Simulation summary

Crystal	Case	Theory	Remark	Result
Ru(CH2C(CH)CH2) adsorbed on Ru/Si-terminated CsCl-type RuSi(110)	-	optB88-vdW//rev-vdW-DF2	the same calculation in rev-vdW-DF2 missed its lab check	energy of formation from Ru(s), CH4(g) and H2(g) 4.96 eV
clean Si(001)-2×1	band of the symmetric Si-Cl stretch of Cl bonded to Si (mixed with the Si-Si stretch of SiH bonded to two Cl and Si; one mode per cell) at the reacting site after the step SiH2Cl2(g) → SiHCl2* + H* (at the two atoms of one dimer (bare Si and bare Si)), 2.4 nm² cell	r²SCAN+rVV10	not checked against measurements; this method's intensities are noisy on Si and Ge, and weak ones by twofold or more; the product may have lower forms	infrared intensity per cell for polarization perpendicular to the surface 24 km/mol